Computed values

The Al-P pair (Al on Cu's site and P on Cu's site) in cubic Cu [Fm-3m] (108-site cell, d_pair = 4.40 Å, site-to-site distance 4.37 Å, 2 host neighbors in common) was studied in r²SCAN (remark: this method missed its lab check on indium's pairs in Cu and Ag; may not be converged with the k-mesh), where its binding energy Eb (positive values indicate an attractive interaction) equals -0.004 eV.